Calculated properties

According to r²SCAN-D4//ωB97X-D3(BJ), H-atom loss on electron ionization of gaseous H3PO4 (products: HOPO2OH⁺ + H + 2 e⁻) (parent molecule: phosphoric acid) (remark: not checked against measurements) has a 0 K thermochemical threshold energy of 15.23 eV.

At the r²SCAN+rVV10 level, the reaction O-H* + Ru(chd)(CO)3 → O-Ru(CO)3(chd·H)* (Ru(chd)(CO)3 = tricarbonyl(1,3-cyclohexadiene)ruthenium) on a-Al2O3 (7.2 OH/nm²) (cell footprint 1.11 nm²) (remark: one patch of a glass that a learned potential made; the slab has a lower form) shows a product-state length of the newly formed H–C bond of 1.08 Å and a product-state length of the newly formed Ru–O bond of 2.17 Å.

According to scalar-relativistic Hartree-Fock, the H–As pair (neutral atoms, isolated) (lowest electronic state found, head-on collision, vs. center-of-mass energy) (remark: not checked against measurements) has a r_min(E = 1000 eV) of 0.1668 Å and a r_min(E = 3000 eV) of 0.0858 Å.

At the transition-state theory on r²SCAN+rVV10 level, the reaction GaCH3(g) + H* → GaH(CH3)* (insertion in a surface bond) at a surface Si atom on H/Si(001)-(2×1) surface (calculated in a cell of 2.36 square nanometers) (remark: not checked against measurements) shows a log10(k_f/s⁻¹) at 800 °C starting from the adsorbed pre-reaction complex of 8.3 and a log10(k_f/s⁻¹) at 1000 °C starting from the adsorbed pre-reaction complex of 8.8.

At the rev-vdW-DF2//r²SCAN+rVV10 level, the reaction Ru(acac)2(CO)2 → Ru(acac)2(CO)* + CO (Ru(acac)2(CO)2 = bis(acetylacetonato)dicarbonylruthenium) on amorphous SiO2 with 4.1 OH per nm² (1.45 nm² cell) (remark: not checked against measurements; one patch of a glass that a learned potential made; the slab has a lower form) shows a reaction energy with the products still adsorbed, referenced to the separated reactants of 0.38 eV, an energy of the separated products relative to the separated reactants of 0.59 eV and a desorption energy of the gaseous by-product of 0.21 eV.

According to r²SCAN+rVV10, initially clean InP(110) after adsorption of 10.9 F atoms per nm² (simulation cell with a 1.47 nm² cross-section parallel to the surface) (remark: a rebuilt layer, which a real surface needn't reach) has a mean net atomic charge (Bader) before modification, surface In that gains 2 added F neighbours of 0.89 e, a mean net atomic charge (Bader) after modification, surface In with 2 added F neighbours of 1.33 e, an average initial length of the In–P back bonds left unbroken by the modification, for surface In atoms that bond to 2 added F of 2.535 Å and a mean interatomic distance along intact In–P back bonds in the modified surface, for surface In binding 2 added F of 2.503 Å.

According to binary-encounter-Bethe (BEB) theory on Hartree-Fock orbitals with an ωB97M-V threshold, gaseous InH(OH)2 (name: hydridodihydroxoindium) (remark: not checked against measurements) has a total electron ionization (EI) cross-section maximum of 7.78 Å² and an electron energy E_max at peak ionization cross section of 92 eV.

At the r²SCAN+rVV10 level, the reaction [C5H7O2]* + Hf(OiPr)4 → OiPr* + [C5H7O2]Hf(OiPr)3 (Hf(OiPr)4 = tetraisopropoxohafnium) at a full inhibitor layer of acetylacetone (enol) (bound by Hacac + NH2* → C5H7O2* + NH3; 3.4 per nm²), less one molecule per cell, on amorphous Si3N4 with 4.3 NH2 and 4.3 NH per nm² (1.16 nm² cell) (remark: not checked against measurements; crowded by its periodic images; its edge-sharing tetrahedra may be unusually reactive; one patch of a glass that a learned potential made; the slab has a lower form) shows an energy barrier with respect to the adsorbed state of 2.99 eV.

According to r²SCAN, non-polar orthorhombic (Pbcn) Hf0.5Zr0.5O2 with Lu on 6.25% of the cation sites and Ta on 6.25% of the cation sites (stress-free, one quasi-random Hf14Zr14Lu2Ta2O64 cell) (remark: not checked against measurements) has an energy relative to the polar o-phase (Pca2_1) of 37.2 meV per formula unit.

According to r²SCAN+rVV10, a parallel bilayer of HfS2 on H-MoTe2 in AbA CaB stacking (sites lettered from the bottom, anions in capitals, strained to a common lattice) (remark: not checked against measurements; rough, as the gap is nearly or fully closed) has a total energy minus that of the AbA BcA-stacked structure of 26.78 meV per unit cell, an interlayer spacing d (between the facing atomic planes) of 3.426 Å, a dipole potential step (upper vacuum relative to lower vacuum) of -88.9 mV, an interlayer shear frequency ω_S in the rigid-layer model of 9.0 cm-1, a layer-breathing phonon frequency with the layers treated as rigid of 25.8 cm-1 and a 2D electron density lost by the bottom layer to the top layer of 3.17 ×10¹² cm⁻².

According to scalar-relativistic LDA, the Rb–Cs pair (neutral atoms, isolated) (most stable electronic state found, E = 0 for the dissociated atoms) (remark: not checked against measurements) has an interatomic potential at 2.4 Å of 2.763 eV, an interatomic potential at 2.6 Å of 1.384 eV, an interatomic potential at 2.8 Å of 0.628 eV, an interatomic potential at 3 Å of 0.184 eV, an interatomic potential at 3.25 Å of -0.160 eV and an interatomic potential at 3.5 Å of -0.377 eV.

According to transition-state theory on ωB97M-V//PBE0-D3(BJ), the gas-phase reaction Ta(NMe2)5 + H2S → Ta(NMe2)4(SH) + HNMe2 (remark: not checked against measurements; the barrier from the reactants' complex may be much higher) has a log10(k′/s⁻¹), with k′ the pseudo-first-order rate constant at 100 Pa co-reactant and 200 °C of -0.4, a log10(k′/s⁻¹), with k′ the pseudo-first-order rate constant at 100 Pa co-reactant and 300 °C of 0.0 and a log10(k′/s⁻¹), with k′ the pseudo-first-order rate constant at 100 Pa co-reactant and 400 °C of 0.3.

According to DLPNO-CCSD(T)/CBS//B3LYP-D4 plus ωB97M-V/SMD solvation, the aqueous cleavage of the B-O bond of [B(OH)2(OOH)-OH]⁻ by H2O2 (keeping its O-O bond) (3 further explicit waters, etchant at 1 mol/L, an alternative to the lowest path found, dissociative path) (remark: this method missed its lab check) has a Gibbs free energy barrier at 25 °C (largest rise from the reactants or any preceding minimum) of 76.9 kJ/mol.

At the rev-vdW-DF2 level, Al substituting for one Cu atom at a depth of 1.8 Å in Cu(100) shows a perpendicular height of aluminum measured from the outermost atoms of the clean surface of -1.71 Å, a distance of Al from the ideal lattice position of 0.04 Å, a shortest Al–Cu distance of 2.53 Å, a q_Bader(Al) of 1.60 e and a maximum displacement of the host atoms of 0.06 Å.

According to r²SCAN, substitutional titanium on the germanium site in α-quartz GeO2 (remark: this charge state isn't settled) has a minimum Ti–O interatomic distance in charge state +3 of 1.77 Å, an off-center displacement of Ti (charge state +3) of 1.29 Å, a minimum Ti–O interatomic distance in charge state +1 of 1.77 Å, an off-center displacement of Ti (charge state +1) of 0.19 Å, a minimum Ti–O interatomic distance in charge state 0 of 1.81 Å and an off-center displacement of Ti (charge state 0) of 0.05 Å.

At the harmonic transition-state theory on r²SCAN+rVV10//rev-vdW-DF2 level, the bond scission of adsorbed CHNH that gives CNH* and H* on ruthenium (0001) (remark: the same calculation in rev-vdW-DF2 missed its lab check on barriers) shows a log₁₀ of the forward rate constant k_f (s⁻¹) at 200 °C of 7.4, a log₁₀ of the forward rate constant k_f (s⁻¹) at 300 °C of 8.5, a log₁₀ of the forward rate constant k_f (s⁻¹) at 400 °C of 9.3 and a lg(k_rev/s⁻¹) at 300 °C, site-normalised, unit coverages of 6.5.